- wurtzite AlN co-doped with Ca (8.33% of cation sites) and Hf (8.33% of cation sites), (0001) growth plane, -2% biaxial strain, disorder represented by a single quasi-random Al₄₀Ca₄Hf₄N₄₈ supercell: PBEsol (remark: not checked against measurements) static dielectric constant perpendicular to c at fixed strain 9.06, static k value along c at fixed strain 11.17
- chlorinated (1̄11)-oriented slab of monoclinic HfO₂ with 9.2 × 10¹⁴ chlorine atoms per cm², reaction HfBr* + 3 Cl* → Hf vacancy + HfCl3Br(g) at a top Hf atom (originally bonded to 4 O and 3 Cl), simulation cell with a 1.31 nm² cross-section parallel to the surface: rev-vdW-DF2//r2SCAN+rVV10 (remark: not checked against measurements; includes the strain of a crowded layer; may include a rearrangement of the surface) desorption energy of the etching product 1.16 eV
- Si [Fd3̄m], periodically ordered alloy containing 1 C_Si per 8 Si lattice sites, neutral Si₇C supercell, space group P4̄3m, uniaxial tension along [111], all other stress components relaxed: r2SCAN relative change in volume ΔV/V0 under 12.5% tensile strain 9.2 %, relative change in volume ΔV/V0 under 13.1% tensile strain 9.8 %, relative change in volume ΔV/V0 under 13.8% tensile strain 10.4 %, relative change in volume ΔV/V0 under 15% tensile strain 11.8 %
- unsupported 3-cation-layer (111) slab cleaved from ferroelectric o-Hf₀.₅Zr₀.₅O₂ (Pca21), spontaneous polarization along c, Hf/Zr/Hf/Zr plane sequence, 4 H₂O/45 Å² adsorbed on each face, 1 H⁺/45 Å² shifted from the + face to the − face: r2SCAN+rVV10 (remark: not checked against measurements) ⟨M–O⟩ bond length of 3-coordinated O at the positive polar (P⁺) termination 2.13 angstrom, average Bader charge on O atoms bonded to 3 cations at the positively polarized surface -1.32 e, ⟨M–O⟩ bond length of 4-coordinated O at the positive polar (P⁺) termination 2.18 angstrom, average Bader charge on O atoms bonded to 4 cations at the positively polarized surface -1.33 e, mean M–(μ_1-OH) distance on the P+ side 2.11 angstrom, Bader charge averaged over OH species bonded to 1 cation at the surface with positive bound charge -0.68 e
- amorphous InGaZnO4 (cooled at 270 K/ps), O atom (bonded to 1 In and 2 Zn at 1.91 to 2.03 Å), defect-free, quenched sample 3: HSE06 on r2SCAN geometries (remark: such values missed their lab check; a learned potential made the glass) ¹⁷O quadrupole coupling C_Q (eQV_zz/h) 4.90 MHz
- Cl-covered Al(100) at a coverage of 6.3 Cl atoms/nm², starting from the clean surface, simulation cell with a 1.27 nm² cross-section parallel to the surface: RPBE//r2SCAN+rVV10 (remark: a rebuilt layer, which a real surface needn't reach; r2SCAN+rVV10 missed its lab check on level shifts) vacuum level relative to the Fermi level 5.29 eV, change in surface work function compared with the surface before modification 1.05 eV
- the gas-phase dissociation CoMe(CO)2⁻ → Co(CO)2 + CH3⁻: ωB97M-V//ωB97X-D3(BJ) (remark: not checked against measurements; the double hybrid and the other functionals disagree; unsure, as CCSD(T) disagrees; spin-contaminated) ΔE of dissociation at 0 K 3.00 eV
- TiC [Fm3̄m], vacancy-assisted silicon migration, on the Ti sublattice, in a pair with one Ti vacancy: PBEsol on r2SCAN geometries (remark: the same calculation in r2SCAN missed its lab check; an upper bound; a lower path may be missing) Q at fixed vacancy concentration 4.15 eV
- pair of neutral Ge and Rb atoms in vacuum, most stable electronic state found, plus sign indicates excess positive charge on the Rb side: scalar-relativistic r2SCAN dipole at 0.3 Å internuclear separation 2.87 D, dipole at 0.35 Å internuclear separation 3.00 D, dipole at 0.4 Å internuclear separation -0.31 D, dipole at 0.45 Å internuclear separation 2.11 D, dipole at 0.5 Å internuclear separation 2.21 D, dipole at 0.6 Å internuclear separation 3.54 D
- wurtzite GaN, potassium substitutional on gallium, lowest-energy configuration for each charge state: DD-r2SCAN (remark: not checked against measurements) lowest of the three principal elastic dipole components, charge -1, Fermi level pinned to the VBM (positive = lattice dilation) 18.4 eV, median eigenvalue of Pij for q = -1 and EF = Ev (positive = lattice expansion) 18.7 eV, elastic dipole tensor, max. principal value (q = -1, EF at VBM, > 0 for expansion) 21.5 eV
- amorphous SiO₂ film surface with an areal OH density of 4.1/nm², Hf(NO3)4 adsorbed on a full inhibitor layer of bis(dimethylamino)dimethylsilane (bound by SiMe2(NMe2)2 + H* → SiC4H12N* + C2H7N; 2.1 per nm²), cell footprint 1.45 nm²: transition-state theory on HSE06-D3(BJ)//r2SCAN+rVV10 (remark: not checked against measurements; one patch of a glass that a learned potential made; the slab has a lower form; with estimated vibrations) log10 k_des (k_des in s⁻¹) for desorption of the intact molecule at 150 °C 12.8
- gaseous AlBr3(py), name: tribromo(pyridine)aluminium: ωB97X-D3(BJ) central atom–ligand distance d(Al–Br) 2.270 angstrom, d(Al–N) 1.981 angstrom, narrowest Br–Al–Br angle 114 deg, widest Br–Al–Br angle 115 deg, minimum Br-Al-N angle 102 deg, largest bromine–aluminum–nitrogen bond angle 105 deg